one N atom replacing one O atom in amorphous In-Ga oxide (In:Ga atomic ratio 1:1), at an O site originally bonded to Ga at 1.82 Å, In at 2.03 Å, Ga at 2.11 Å | DD-PBE0 (remark: a learned potential made the glass; not checked against measurements, and a related check on crystals missed; a single hole may be bound too weakly; one site in one model; includes a lasting rearrangement of the glass) | defect correlation energy U_eff -0.42 eV